DFT results

DFT (PBEsol) gives Tl3Sr2BaS3Cl3 [Cm] (under biaxial strain of +2% in the (001) plane, other dimensions fixed) a static dielectric constant of 10.7.
r2SCAN meta-GGA gives strontium hafnium fluoride (SrHfF6) [Fm-3m] (relaxed from Fm-3m) a static dielectric constant of 4.9.
DFT (PBEsol) predicts that TaRbSCl4 [C2] ((010) in-plane biaxial strain of -2%) has a static dielectric constant of 7.5.
DFT (PBEsol) predicts that YAuO2 [R-3m] has a static dielectric constant of 11.9.
r2SCAN meta-GGA predicts that hexagonal La2O3 [P-3m1] (+1.5% uniaxial strain along [11-20]) has a static dielectric constant of 26.5. When unstrained La2O3 (P-3m1) is measured, the static permittivity is 30 (approximate).
r2SCAN meta-GGA predicts that ZnK2GeCl6 [R3] has a static dielectric constant of 6.2.
DFT (PBEsol) predicts that YAgF4 [P4/mmm] has a static dielectric constant of 9.5.
DFT (PBEsol) gives K2ZrF6 (dipotassium hexafluorozirconate) [P-31m] a static dielectric constant of 6.1.
r2SCAN meta-GGA gives Rb2MgGeTe4 [I-42m] (+0.8% biaxial strain in the (100) plane) (remark: doubtful) a static dielectric constant of 8.5.
r2SCAN meta-GGA predicts that rubidium thallium indium oxide (Rb2TlInO4) [P2/m] (under biaxial strain of +2% in the (010) plane, other dimensions fixed) has a static dielectric constant of 13.4.
DFT (PBEsol) predicts that AlZnBO4 [I-4] (under biaxial strain of +1.6% in the (001) plane, other dimensions fixed) has a static dielectric constant of 7.4.
DFT (PBEsol) predicts that tetragonal strontium hafnium oxide ((110) in-plane biaxial strain of +0.75%) has a static dielectric constant of 40.9. Experiment gives unstrained SrHfO3 (Pnma) a static permittivity of 28 (single crystal).
DFT (PBEsol) predicts that BaSnS2 [Pm] (remark: doubtful) has a static dielectric constant of 21.9.
r2SCAN+D3(BJ)-ATM gives α-copper(I) gallium oxide (10 GPa) a static dielectric constant of 9.5.
r2SCAN meta-GGA predicts that AlGaSe5 [I-4] (at 1 GPa) has a static dielectric constant of 22.2.
DFT (PBEsol) predicts that Lu2CN2O2 [P63/mmc] has a static dielectric constant of 11.6.
r2SCAN meta-GGA predicts that actinium zinc vanadium nitride (AcZn2VN4) [I-42m] has a static dielectric constant of 21.4.
DFT (PBEsol) gives ordered ZnSn0.5Si0.5O3 [R3] a static dielectric constant of 15.8.
r2SCAN meta-GGA gives the Mg-Zr-Ir-In compound MgZrIrIn [F-43m] a static dielectric constant of 35.6.
DFT (PBEsol) gives Ga2CS [P-4m2] a static dielectric constant of 12.7.
r2SCAN meta-GGA gives ordered Rb0.5K0.5Sr0.75Ca0.25Bi [Fmm2] (with the lattice vectors of Rb2K2Sr3CaSb4) a static dielectric constant of 12.6.
SOGGA predicts that ZnO [P42/mnm] (remark: doubtful) has a static dielectric constant of 10.3. As measured, ZnO (P63mc) has a static permittivity of 8.33.
DFT (PBEsol) predicts that rubidium indium thallium selenide (RbIn2TlSe4) [P-6m2] (remark: doubtful) has a static dielectric constant of 20.5.
r2SCAN meta-GGA predicts that Li2HgBr4 [P-42m] has a static dielectric constant of 7.3.
r2SCAN+D4 predicts that PNO [I212121] (-0.8% uniaxial strain along [100]) has a static dielectric constant of 6.0.
r2SCAN meta-GGA gives sodium hafnium nitride (NaHf2N3) [P-3m1] a static dielectric constant of 32.8.
r2SCAN meta-GGA gives lithium silver bismuth sulfide (Li2AgBiS4) [I-42m] (remark: doubtful) a static dielectric constant of 11.9.
DFT (PBEsol) gives sodium lead iodide (Na2PbI4) [Cmmm] (under biaxial strain of +2.4% in the (001) plane, other dimensions fixed) a static dielectric constant of 10.3.
r2SCAN+D3(BJ) gives Sr4OSe3 [R-3m] (remark: doubtful: differences from other cells or methods may come from unequal k-meshes, smearings or other settings) a static dielectric constant of 18.3.
r2SCAN+D3(BJ)-ATM predicts that InAlCdSeTe3 [P1] has a static dielectric constant of 10.4.
DFT (PBEsol) gives K3H2F [Immm] (3 GPa) a static dielectric constant of 5.9.
r2SCAN meta-GGA gives sodium yttrium bismuth telluride (Na2YBiTe4) [P2/m] a static dielectric constant of 24.5.